Within DD-RSH-CAM, trigonal F6 Na1 Rh1 Sr1 (space group P312, no. 149) (+2.4% biaxial strain in the (0001) plane, other dimensions held) is found to have a calculated E_g^dir of 9.426 eV.
Within HSEsol, LaCoNb2O7Br (space group P4/mmm) (+0.75% biaxial strain in the (001) plane) is found to have a net spin moment of 0.25 μB/atom.